[revPBE] ordered Ge0.375Sn0.375Si0.25 (#8), P = 4.5 GPa: density of states at the Fermi level = 0.023 states/eV per atom